## the gas-phase ion-pair formation e⁻ + Al(acac) → Al⁺ + acac⁻ + e⁻, acac: acetylacetonato
PBE0-D3(BJ)//ωB97X-D3(BJ) results
remark: not checked against measurements
thermodynamic energy threshold E_thr at 0 K: 8.45 eV

## transition state of the gas-phase reaction Mo(cyclo[CH2CHCHCHCHCHCH])(CO)2 + Si(NH2)4 → MoH(cyclo[CH2CHCHCHCHCHCH])(NHSi(NH2)3)(CO)2, singlet path; second reactant: a molecular model of an amino group; surface modeled: silicon nitride
ωB97X-D3(BJ) results
absolute frequency of the imaginary mode: 788 cm⁻¹
bond length d_C–H of the additional bond between the two reacting species: 1.66 angstrom
Mayer bond order of the additional C–H bond between the two reactants: 0.20
total Hirshfeld charge of the reactant 1 fragment: 0.22 e

## third transition state in the aqueous cleavage of the Si-O bond of Si(OH)2-O in the ring Si(OH)2O(SiH2O)3 (a cluster model of SiO2) by HF, 3 further explicit waters, etchant at 1 mol/L, associative path; at this point: Si-O breaks
B3LYP-D4/C-PCM results
r(Si–O_leaving): 2.160 angstrom
imaginary-mode frequency νi (magnitude): 90 cm⁻¹

## gas-phase reaction Se(OEt)2 + H2O → Se(OH)(OEt) + EtOH
ωB97M-V//PBE0-D3(BJ) results
remark: not checked against measurements
reaction enthalpy change, ΔH_rxn (298 K): 14.6 kJ/mol
reaction Gibbs energy, ΔrG, at T = 298 K and p = 1 bar: 7 kJ/mol
reaction Gibbs energy, ΔrG, at T = 500 K and p = 1 bar: 0.0 kJ/mol
reaction Gibbs energy, ΔrG, at T = 700 K and p = 1 bar: -7 kJ/mol